Computed values

| Formula | Functional | Remark | n(633 nm) |
|---|---|---|---|
| amorphous Zn60Ga40 oxide | r²SCAN with HSE06's shift | a learned potential made the glass | 1.962 |
| amorphous B58N29C8H5 at 2.771 g/cm³ | r²SCAN with HSE06's shift | a learned potential made the glass; this method failed a lab check: refractive index | 2.729 |
| amorphous B40N29C26H5 (2.965 g/cm3) | r²SCAN with HSE06's shift | a learned potential made the glass; this method failed a lab check: refractive index | 2.437 |
| amorphous (ZnO)0.804(Ga2O3)0.117(SiO2)0.078 | r²SCAN with HSE06's shift | a learned potential made the glass | 1.926 |
| amorphous H50N18Si17C15 at 2.217 g/cm³ | r²SCAN with HSE06's shift | a learned potential made the glass; this method failed a lab check: refractive index | 1.945 |
| amorphous Si90B5Zr5 oxide | r²SCAN with HSE06's shift | a learned potential made the glass | 1.493 |
| amorphous Si43C40O9H8 (2.493 g/cm3) | r²SCAN with HSE06's shift | a learned potential made the glass; this method failed a lab check: refractive index | 2.516 |
| amorphous B60N40 (at.%, 2.853 g/cm3) | r²SCAN with HSE06's shift | a learned potential made the glass; this method failed a lab check: refractive index | 2.734 |
| amorphous Si71La29 oxide | r²SCAN with HSE06's shift | a learned potential made the glass | 1.666 |
| amorphous (ZnO)0.889(Al2O3)0.111 | r²SCAN with HSE06's shift | a learned potential made the glass | 1.928 |
| amorphous (SiO2)0.645(B2O3)0.29(TiO2)0.065 | r²SCAN with HSE06's shift | a learned potential made the glass | 1.493 |
| amorphous (ZnO)0.631(SiO2)0.299(Ga2O3)0.07 | r²SCAN with HSE06's shift | a learned potential made the glass | 1.781 |
| amorphous N47Si27B15H11 (2.156 g/cm3) | r²SCAN with HSE06's shift | a learned potential made the glass; this method failed a lab check: refractive index | 1.889 |
| amorphous Si52N27C11H10 (2.604 g/cm3) | r²SCAN with HSE06's shift | a learned potential made the glass; this method failed a lab check: refractive index | 2.749 |
| amorphous Si29B26N24C21 at 2.525 g/cm³ | r²SCAN with HSE06's shift | a learned potential made the glass; this method failed a lab check: refractive index | 2.755 |
| amorphous N31B28H22Si19 (2.561 g/cm3) | r²SCAN with HSE06's shift | a learned potential made the glass; this method failed a lab check: refractive index | 2.626 |
| amorphous Si5C40O5H50 (1.916 g/cm3) | r²SCAN with HSE06's shift | a learned potential made the glass; this method failed a lab check: refractive index | 1.906 |
| amorphous (ZnO)0.54(SnO2)0.46 | r²SCAN with HSE06's shift | a learned potential made the glass | 2.074 |
| amorphous H50Si23C15N12 (2.273 g/cm3) | r²SCAN with HSE06's shift | a learned potential made the glass; this method failed a lab check: refractive index | 2.270 |
| amorphous (ZnO)0.74(GeO2)0.26 | r²SCAN with HSE06's shift | a learned potential made the glass | 1.930 |
| amorphous (ZnO)0.689(WO3)0.219(Ga2O3)0.093 | r²SCAN with HSE06's shift | a learned potential made the glass | 1.969 |
| amorphous Si49C33N18 (at.%, 2.359 g/cm3) | r²SCAN with HSE06's shift | a learned potential made the glass; this method failed a lab check: refractive index | 2.574 |
| amorphous Si64H30N6 (2.162 g/cm3) | r²SCAN with HSE06's shift | a learned potential made the glass; this method failed a lab check: refractive index | 3.627 |
| amorphous B60H40 (1.435 g/cm3) | r²SCAN with HSE06's shift | a learned potential made the glass; this method failed a lab check: refractive index | 2.231 |
| amorphous (ZnO)0.751(WO3)0.19(In2O3)0.058 | r²SCAN with HSE06's shift | a learned potential made the glass | 2.042 |
| amorphous Si12B20C52N16 (at.%, 3.275 g/cm3) | r²SCAN with HSE06's shift | a learned potential made the glass; this method failed a lab check: refractive index | 2.893 |
| amorphous B45N40H15 (2.411 g/cm3) | r²SCAN with HSE06's shift | a learned potential made the glass; this method failed a lab check: refractive index | 2.218 |
| amorphous N38Si32H30 (2.581 g/cm3) | r²SCAN with HSE06's shift | a learned potential made the glass; this method failed a lab check: refractive index | 2.025 |
| amorphous (ZnO)0.652(Ga2O3)0.124(WO3)0.225 | r²SCAN with HSE06's shift | a learned potential made the glass | 1.963 |
| amorphous Si0.62La0.38O1.316N0.329 | r²SCAN with HSE06's shift | a learned potential made the glass | 1.855 |
| amorphous H40Si23C22N15 (2.489 g/cm3) | r²SCAN with HSE06's shift | a learned potential made the glass; this method failed a lab check: refractive index | 2.208 |
| amorphous (ZnO)0.79(SiO2)0.21 | r²SCAN with HSE06's shift | a learned potential made the glass | 1.854 |